Computed values

Task: estimate the HSE06 result for H in an interstitial position paired with a missing O atom (Hᵢ–v_O) in theta-Al₂O₃ (charge 0, spin 1/2, on the O site with 3 Al at a mean 1.79 Å, about Cs symmetry, nucleus: O with 3 Al at 1.76 to 1.87 Å, 3.07 Å from the atom with the most spin) (remark: this charge is never the stable one).
Answer: N_p↑ − N_p↓ in the atom's PAW sphere 0.009 electrons

Q: What does HSE06 give for a missing B atom paired with substitutional C on the B site (v_B–C_B) in c-BN (charge 0, spin 1, about Cs symmetry, nucleus: N with 3 B at 1.51 to 1.52 Å, 2.75 Å from the atom with the most spin, mean of 2 alike)?
A: The N_p↑ − N_p↓ in the atom's PAW sphere is 0.387 electrons.

Task: estimate the HSE06 result for Mg on Ti's site next to interstitial H in anatase TiO2 [I41/amd] (charge 0, spin 1/2, about Cs symmetry, nucleus: O with 3 Ti at 1.91 to 2.00 Å, 2.7 Å from the atom with the most spin, mean of 2 alike) (remark: this charge is never the stable one).
Answer: N_p↑ − N_p↓ in the atom's PAW sphere 0.032 electrons

Q: What does HSE06 give for substitutional La on the Hf site paired with substitutional C on the O site (La_Hf–C_O) in ferroelectric orthorhombic HfO₂ (charge 0, spin 1/2, on the O site with 4 Hf at a mean 2.18 Å, about C1 symmetry, nucleus: O with 4 Hf at 2.13 to 2.40 Å, 2.52 Å from the atom with the most spin) (remark: the electron may be partly the host's own)?
A: The N_p↑ − N_p↓ in the atom's PAW sphere is 0.036 electrons.

Q: What does HSE06 give for substitutional P on the Si site (P_Si) in O₄SiZr [I4₁/amd] (charge -2, spin 1/2, about C1 symmetry, nucleus: O with 1 Si at 1.67 Å and 2 Zr at 2.12 to 2.14 Å, 2.72 Å from the atom with the most spin) (remark: this charge is never the stable one)?
A: The N_p↑ − N_p↓ in the atom's PAW sphere is 0.006 electrons.

Q: What does HSE06 give for substitutional S on the O site (S_O) in monoclinic O₂Zr (charge +3, spin 1/2, on the O site with 3 Zr at a mean 2.09 Å, about C1 symmetry, nucleus: O with 3 Zr at 2.11 to 2.27 Å and 1 S at 2.20 Å, 2.2 Å from the atom with the most spin) (remark: this charge is never the stable one)?
A: The N_p↑ − N_p↓ in the atom's PAW sphere is 0.106 electrons.

Task: estimate the HSE06 result for substitutional O on the N site paired with substitutional O on the N site (O_N–O_N) in AlN (charge +1, spin 1/2, about Cs symmetry, nucleus: N with 4 Al at 1.88 to 1.89 Å, 1.88 Å from the atom with the most spin) (remark: this charge is never the stable one).
Answer: N_p↑ − N_p↓ in the atom's PAW sphere 0.023 electrons

Q: What does HSE06 give for a missing Si atom paired with substitutional P on the Si site (v_Si–P_Si) in HfO₄Si [I4₁/amd] (charge 0, spin 1/2, about C1 symmetry, nucleus: O with 1 O at 1.31 Å, part of the defect and with the most spin)?
A: The N_p↑ − N_p↓ in the atom's PAW sphere is 0.570 electrons.

Q: What does HSE06 give for substitutional Ga on the Zn site paired with substitutional Cu on the Zn site (Ga_Zn–Cu_Zn) in OZn (charge +1, spin 1/2, about C1 symmetry, nucleus: O with 1 Cu at 1.91 Å and 3 Zn at 1.98 to 1.99 Å, 1.91 Å from the atom with the most spin)?
A: The N_p↑ − N_p↓ in the atom's PAW sphere is 0.076 electrons.

Q: What does HSE06 give for substitutional Ca on the Y site paired with substitutional Ca on the Y site (Ca_Y–Ca_Y) in cubic O₃Y₂ (charge -1, spin 1/2, on the Y site with 6 O at a mean 2.28 Å and the Y site with 6 O at a mean 2.28 Å, about C1 symmetry, nucleus: O with 3 Y at 2.25 to 2.28 Å and 1 Ca at 2.31 Å, 2.93 Å from the atom with the most spin) (remark: this charge is never the stable one)?
A: The N_p↑ − N_p↓ in the atom's PAW sphere is 0.045 electrons.

Task: estimate the HSE06 result for substitutional Ge on the Ga site paired with substitutional Be on the Ga site (Ge_Ga–Be_Ga) in beta-Ga₂O₃ [C2/m] (charge +1, spin 1/2, on the Ga site with 4 O at a mean 1.84 Å and the Ga site with 4 O at a mean 1.84 Å, about C1 symmetry, nucleus: O with 1 Be at 1.60 Å and 2 Ga at 1.84 to 1.95 Å, 2.65 Å from the atom with the most spin).
Answer: N_p↑ − N_p↓ in the atom's PAW sphere 0.026 electrons

Task: estimate the HSE06 result for substitutional Al on the Ge site paired with substitutional Al on the Ge site (Al_Ge–Al_Ge) in argutite (GeO₂) (charge -1, spin 1/2, about Cs symmetry, nucleus: O with 2 Ge at 1.85 to 1.87 Å and 1 Al at 1.91 Å, 2.67 Å from the atom with the most spin, mean of 2 alike).
Answer: N_p↑ − N_p↓ in the atom's PAW sphere 0.023 electrons